With DFT (r2SCAN), we obtain for monoclinic LaBrClI (Pm, monoclinic) ([100]–[010] shear strain: +2.25%) a calculated energy band gap of 3.0 eV.

Calculations on WMoPtAl (F-43m) with HISS yield a bulk modulus K of 257 GPa.

With rVV10, we obtain for trigonal Zr₃TeSe₅ (P31m, trigonal) (remark: without LO-TO splitting) a highest Γ-point phonon frequency of 230 cm-1.

Calculations on rock-salt TiC (Fm-3m) (+1% uniaxial strain along [111]) with TM yield an electronic DOS in a window of about ±0.2 eV centered on the Fermi energy of 0.145 states/eV per atom, a total energy per atom referenced to zero strain of 1.154 meV atom⁻¹ and an axial stress under uniaxial loading (tensile positive) of 4.088 GPa.

With HSE12s, we obtain for AuPt (P-6m2) an electronic DOS in a window of about ±0.2 eV centered on the Fermi energy of 0.567 states/eV per atom and a ⟨v_F⟩ of 5.792 10⁵ m/s.

Calculations on monoclinic Ga₂B₂AsP₃ (Pm, monoclinic) with DFT-PBEsol yield a polycrystalline transverse sound velocity of 4.313 km s⁻¹ and a θ_D^el of 563.5 K.

Calculations on orthorhombic BeCd₃SeTe₃ (Amm2, orthorhombic) with DFT (r2SCAN) yield an average volume per atom of 30 Å³/atom.

With DFT-PBEsol, we obtain for ZrMoSi (Pnma) a θ_D^el of 498.5 K.